DFT results

Crystal  Symmetry  System  Functional  Remark  Ionization potential [eV]
PbSnSSe  R3m  (11-20) surface, 4.2 Å film  HSE06  doubtful: the cells may differ in a second way, such as a distortion that only some of them made, so their differences needn't come from the stated change  5.0
S$_6$SnTiZr  -  2D sheet  r2SCAN+rVV10  -  6.8
H$_4$PdRb$_2$  No. 136  (100) face, 5.8 Å thick  PBEsol  -  4.4
F$_4$O$_2$Rb$_2$Te  No. 12  (110) face, 10.4 Å thick  HISS  -  7.7
Br$_6$CsMnY  No. 149  (11-20) face, 7.0 Å thick  HSE06  -  7.6
CaMnOS  No. 36  (100) face, 7.5 Å thick  HISS  not the ground state; doubtful: the cells may differ in a second way, such as a distortion that only some of them made, so their differences needn't come from the stated change  5.2
frankdicksonite (BaF$_2$)  -  (110) face, 10.9 Å thick  r²SCAN  -  6.7
N$_2$SeTh$_2$  No. 164  (11-20) face, 6.0 Å thick  PBEsol  -  3.8